Simulation summary

selenium dopant occupying germanium site 3 in atomic plane 1, surrounded by 1 Ti, 2 Ge and 1 Si atoms, in sample 2 of the interface between Si₀.₅Ge₀.₅ and amorphous Ti₀.₃₃(Si,Ge)0.67; r²SCAN (VASP, relaxed); segregation energy E_seg from the bulk -1.49 eV; shift in the Schottky barrier for electrons -0.641 eV; volume expansion caused by the dopant 4.23 Å³
P for Si in plane 4 (site 1, with 4 Si as neighbours) at a contact of amorphous Ti0.33Si0.67 on Si, sample 1; r²SCAN (VASP, relaxed); segregation energy E_seg from the bulk -0.48 eV; shift in the Schottky barrier for electrons -0.767 eV; volume expansion caused by the dopant -1.08 Å³
Ga-on-Si substitution with 5 Ti and 3 Si neighbours in the film of the a-Ti₀.₅₀Si₀.₅₀-on-Si contact (site 5, sample 1); r²SCAN (VASP, relaxed); segregation energy E_seg from the bulk -0.754 eV; shift in the Schottky barrier for electrons -0.0475 eV; volume expansion caused by the dopant 1.35 Å³
Sb for Si in plane 4 (site 2, with 2 Ge and 2 Si as neighbours) at a contact of amorphous Ti0.50(Si,Ge)0.50 on Si0.5Ge0.5, sample 13; r²SCAN (VASP, relaxed); segregation energy E_seg from the bulk -0.765 eV; shift in the Schottky barrier for electrons -0.539 eV; volume expansion caused by the dopant 8.76 Å³
P for Ge in the film (site 5, with 3 Ti and 2 Si as neighbours) at a contact of amorphous Ti0.33(Si,Ge)0.67 on Si0.5Ge0.5, sample 3; PET-MAD (a learned potential, unrelaxed); segregation energy E_seg from the bulk -0.6 eV
C for Si in the film (site 10, with 4 Ti and 3 Si as neighbours) at a contact of amorphous Ti0.50Si0.50 on Si, wide sample 10; r²SCAN (VASP, relaxed); segregation energy E_seg from the bulk 1.28 eV; shift in the Schottky barrier for electrons 0.0302 eV; volume expansion caused by the dopant -6.93 Å³
substitutional In on Si site 2 (2 Ti and 2 Si neighbors) in layer 1 of the a-Ti₀.₅₀Si₀.₅₀/Si interface (sample 10); r²SCAN (VASP, relaxed); segregation energy E_seg from the bulk -1.71 eV; shift in the Schottky barrier for electrons 0.144 eV; volume expansion caused by the dopant 6.03 Å³
amorphous Ti₀.₅₀(Si,Ge)0.50 contact to Si₀.₅Ge₀.₅ with Ga replacing Ge in the film (wide sample 4, site 15, neighbouring atoms 5 Ti, 2 Ge and 2 Si); r²SCAN (VASP, relaxed); segregation energy E_seg from the bulk -0.596 eV; shift in the Schottky barrier for electrons 0.00255 eV; volume expansion caused by the dopant -1.48 Å³
Se for Si in plane 1 (site 1, with 4 Si as neighbours) at a contact of amorphous Ni0.50Si0.50 on Si, sample 3; HSE06+SOC; segregation energy E_seg from the bulk -1.75 eV; shift in the Schottky barrier for electrons -0.748 eV
substitutional P on Si site 1 (1 Co and 3 Si neighbors) in layer 1 of the a-Co₀.₅₀Si₀.₅₀/Si interface (sample 2); PET-MAD (a learned potential, unrelaxed); segregation energy E_seg from the bulk -0.414 eV
B_Si at the a-Ti₀.₅₀Si₀.₅₀/Si contact (plane 5, site 2, 4 Si neighbours, sample 5); HSE06+SOC; segregation energy E_seg from the bulk -0.731 eV; shift in the Schottky barrier for electrons 0.965 eV
Al-on-Si substitution with 8 Ti and 1 Si neighbours in the film of the a-Ti₀.₆₂Si₀.₃₈-on-Si contact (site 12, sample 1); r²SCAN (VASP, relaxed); segregation energy E_seg from the bulk 0.108 eV; shift in the Schottky barrier for electrons -0.00531 eV; volume expansion caused by the dopant 1.58 Å³
a-Ti₀.₃₃(Si,Ge)0.67/Si₀.₅Ge₀.₅ (contact sample 1, dopant: B on Ge, plane 2, site 3, NN: 1 Ge, 3 Si); HSE06+SOC; segregation energy E_seg from the bulk -0.26 eV; shift in the Schottky barrier for electrons 0.557 eV
S substituting for Ge in the amorphous Ti₀.₆₂(Si,Ge)0.38 contact film on Si₀.₅Ge₀.₅ (site 8, 9 Ti neighbors, sample 3); r²SCAN (VASP, relaxed, datasets: semicore); segregation energy E_seg from the bulk -2.88 eV; shift in the Schottky barrier for electrons -0.0185 eV; volume expansion caused by the dopant -3.00 Å³
Sn at film void site 2 (neighbors Ti ×2, Si ×6) in a-Ti₀.₃₃Si₀.₆₇/Si contact stack sample #3; HSE06+SOC; segregation energy E_seg from the bulk 0.674 eV; shift in the Schottky barrier for electrons -0.126 eV
Al for Si in plane 4 (site 1, with 1 Ge and 3 Si as neighbours) at a contact of amorphous Ti0.50(Si,Ge)0.50 on Si0.5Ge0.5, sample 3; PET-MAD (a learned potential, unrelaxed); segregation energy E_seg from the bulk 0.18 eV